Computed values

Calculations on the orthorhombic Hf2TiIr2In3(031) surface (space group No. 38) (outermost layer Ir, subsurface Ir and Hf) with DFT (r2SCAN) yield a work function of 4.71 eV.
With DFT (r2SCAN), we obtain for the orthorhombic Ho6Co2Al(101) surface (space group No. 71) (outermost layer Al, subsurface Co) a work function of 3.95 eV.
Calculations on the orthorhombic YNiGa4(010) surface (space group No. 63) (outermost layer a half-occupied layer of Ga, subsurface Ga) with DFT (r2SCAN) yield a work function of 4.28 eV.
Calculations on the monoclinic Hf2S3(30-1) surface (space group No. 9) (outermost layer Hf2S2.5 (out of Hf2S3), subsurface Hf2S3) with DFT (r2SCAN) yield a work function of 3.66 eV.
With DFT (r2SCAN), we obtain for the tetragonal Fe2As(100) surface (space group No. 129) (outermost layer Fe2As, subsurface Fe2As) a work function of 4.50 eV.
With DFT (r2SCAN), we obtain for the orthorhombic Nb6Sn5(013) surface (space group No. 71) (outermost layer 2 Sn, subsurface Nb) a work function of 4.46 eV.
With DFT (r2SCAN), we obtain for the monoclinic Fe2Se3S(100) surface (space group No. 6) (outermost layer S, subsurface Fe) a work function of 5.51 eV.
Calculations on the (110) surface of Yb2MgSi2 (space group P4/mbm) (ending in Yb over Si) with DFT (r2SCAN) yield a work function of 2.71 eV.
With DFT (r2SCAN), we obtain for the hexagonal Ru5Pt(10-11) surface (space group No. 189) (outermost layer Ru, subsurface Ru and Pt) a work function of 4.54 eV.
Calculations on the monoclinic Sc6AsS5(010) surface (space group No. 12) (outermost layer Sc2S2, subsurface Sc2AsS) with DFT (r2SCAN) yield a work function of 2.83 eV.
Calculations on the tetragonal Ti3Mn2In(100) surface (space group No. 123) (outermost layer a half-occupied layer of Ti, subsurface Mn2In) with DFT (r2SCAN) yield a work function of 3.55 eV.
With DFT (r2SCAN), we obtain for the cubic Y4ON3(210) surface (space group No. 221) (outermost layer Y2ON, subsurface Y2N2) a work function of 2.33 eV.
With r²SCAN+rVV10, we obtain for the (013) surface of TaRuSe4 (space group Pmn21) (ending in Se over Se, Se, Ta (out of Ta2Se2), Se, Ru, Se, TaSe and Se) a work function of 5.63 eV.
Calculations on the monoclinic Te(100) surface (space group No. 12) (outermost layer a half-occupied layer of Te, subsurface Te and Te) with r²SCAN+rVV10 yield a work function of 4.72 eV. When Te (P3121) is measured, the work function is 4.73 eV (thermal work function).
Calculations on the cubic SmTl3(110) surface (space group No. 221) (outermost layer a half-occupied layer of Tl, subsurface SmTl) with DFT (r2SCAN) yield a work function of 3.78 eV.
Calculations on the tetragonal Sr2PdZn3Ga4(001) surface (space group No. 115) (outermost layer Sr, subsurface Zn) with DFT (r2SCAN) yield a work function of 2.55 eV.